Computed values

The (10-10) surface of Sc2In (P63/mmc) (4.3 Å film) was studied in MACE-MPA-0 (machine-learned potential), where its γ_surf equals 1.2 J/m².
The (001) surface of rock-salt ZrN (d_slab = 11.5 Å) was studied in vdW-DF (remark: doubtful: it includes the strain energy of another functional's geometry), where its γ_surf equals 1.4 J/m².
The (11-20) surface of GaVC2 (R3m) (d_slab = 9.8 Å) was studied in LDA (remark: doubtful: it includes the strain energy of another functional's geometry), where its γ_surf equals 2.2 J/m².
Within PBEsol, the (110) surface of CsCl-type MgSc (d_slab = 12.6 Å) is found to have a γ_surf of 1.2 J/m².
Within RPBE, the (110) surface of B1 PbSe (d_slab = 19.2 Å) (remark: doubtful: it includes the strain energy of another functional's geometry) is found to have a γ_surf of 0.2 J/m².
Measurements on Al2O3 (phase not stated) find a mean surface energy of 0.905 J/m² (face). The (11-20) surface of Al2O3 (R-3) (9.6 Å film) was studied in r²SCAN (remark: doubtful: it includes the strain energy of another functional's geometry), where its γ_surf equals 2.0 J/m².
Within MEAM (force field), the (001) surface of Co3Cu2 (Immm) (d_slab = 12.6 Å) is found to have a γ_surf of 1.5 J/m².
The (100) surface of Mg3SSe2 (I-4m2) (6.2 Å film) was studied in SevenNet-l3i5+D3(BJ) (machine-learned potential), where its γ_surf equals 0.7 J/m².
Within MS2, the (010) surface of Ga2AlAs3 (Imm2) (d_slab = 18.1 Å) (remark: doubtful: it includes the strain energy of another functional's geometry) is found to have a γ_surf of 0.7 J/m².
Within PBE, the (010) surface of VNbS4 (Cmmm) (d_slab = 12.4 Å) (remark: doubtful: it includes the strain energy of another functional's geometry) is found to have a γ_surf of 0.2 J/m².
The (001) surface of Li9Bi2Sb (Immm) (d_slab = 21.0 Å) was studied in BLYP, where its γ_surf equals 0.3 J/m².
Within MACE-MPA-0 (machine-learned potential), the (010) surface of TiNbB2 (Amm2) (d_slab = 9.9 Å) is found to have a γ_surf of 3.1 J/m².
The (110) surface of Mo2Cr (I4/mmm) (d_slab = 4.3 Å) was studied in PBE (remark: doubtful), where its γ_surf equals 2.7 J/m².
Within LDA, the (010) surface of Os2P2NCl (Pc) (d_slab = 11.2 Å) is found to have a γ_surf of 0.6 J/m².
Within LDA, the (11-20) surface of PdAuSn2 (P-3m1) (d_slab = 8.3 Å) (remark: doubtful: it includes the strain energy of another functional's geometry) is found to have a γ_surf of 1.1 J/m².
Within PBEsol, the (001) surface of FeB-type TiSi (Pnma) (7.4 Å film) is found to have a γ_surf of 2.7 J/m².
Within PET-MAD-S 1.6+D3(BJ) (machine-learned potential), the (100) surface of Mg2SnSiN4 (I-4) (4.7 Å film) is found to have a γ_surf of 1.9 J/m².
The (010) surface of In2Al2PAs3 (Cm) (d_slab = 6.2 Å) was studied in PBEsol, where its γ_surf equals 0.7 J/m².
The (001) surface of ordered NiGe0.5Si0.5 (P2_1) (d_slab = 4.6 Å) was studied in PET-OMat-S (machine-learned potential), where its γ_surf equals 0.7 J/m².
Within PBEsol, the (110) surface of WSnS2Te2 (Imm2) (d_slab = 5.4 Å) is found to have a γ_surf of 0.3 J/m².
Within LDA, the (110) surface of Fe3Si (Fm-3m) (5.9 Å film) (remark: doubtful: it includes the strain energy of another functional's geometry) is found to have a γ_surf of 2.9 J/m².
The (11-20) surface of α-Mg3Bi2 (P-3m1) (d_slab = 9.3 Å) was studied in PBEsol, where its γ_surf equals 0.5 J/m².
The (110) surface of Ru2PtNi (Pmmm) (d_slab = 4.3 Å) was studied in r²SCAN, where its γ_surf equals 2.0 J/m².
Within PET-MAD-S 1.6 (machine-learned potential), the (0001) surface of Ba3GaN3 (P63/m) (14.2 Å film) is found to have a γ_surf of 0.5 J/m².